slab of Si(111) in which every first-layer atom is bonded to one OH, etch step (*Si)3Si(OH) + HF(g) + HF(g) → (*Si)2SiF(OH) + *SiH + HF(g) (HF breaking the Si-Si back bond, with a second HF as the proton's relay), A_cell = 1.15 nm² by rev-vdW-DF2//r²SCAN+rVV10 (remark: not checked against measurements; a better way to the gas may need less) => desorption energy E_des of the volatile product 0.45 eV
(10-10) face of α-quartz SiO2 carrying 7.6 vicinal silanol groups per nm², etch step (*O)3Si(OH) + HF(g) + H2O(g) → (*O)2SiF(OH) + *OH + H2O(g) (HF breaking the Si-O back bond, with H2O as the proton's relay), A_cell = 1.31 nm² by r²SCAN+rVV10 (remark: not checked against measurements; a better way to the gas may need less) => desorption energy E_des of the volatile product 0.54 eV
amorphous Ta2O5 with 4.7×10¹⁴ OH/cm², reaction O-H* + O-Ti(OiPr)3* → (O)2Ti(OiPr)2* + iPrOH (later ligand exchange; following O-H* + Ti(OiPr)4 → O-Ti(OiPr)3* + iPrOH; the grafted Ti is bonded to two O and one OH of the surface), in-plane supercell area 1.27 nm² by rev-vdW-DF2//r²SCAN+rVV10 (remark: not checked against measurements; one patch of a glass that a learned potential made) => energy of desorption of the gaseous product 1.67 eV
NH2/NH-terminated β-Si3N4(0001) (6.0 NH2/nm², 6.0 NH/nm²), etch step (*N)2SiF2 + HCl(g) + NH3(g) → (*N)SiClF2 + *NH + NH3(g) (HCl breaking the Si-N back bond, with NH3 as the proton's relay; once the site has reacted with 1 HF; the site also has a dative bond to *NH2), A_cell = 1.50 nm² by HSE06-D3(BJ)//r²SCAN+rVV10 (remark: not checked against measurements; a better way to the gas may need less; other bonds change too) => desorption energy E_des of the volatile product -0.03 eV
(110) face of InP with no preadsorbed species, etch step *In + *PH2 + HF(g) → *In-F + PH3(g) (HF turning PH2 into PH3; once the site has reacted with 2 HF), A_cell = 1.47 nm² by r²SCAN+rVV10 (remark: not checked against measurements; a better way to the gas may need less) => desorption energy E_des of the volatile product 1.24 eV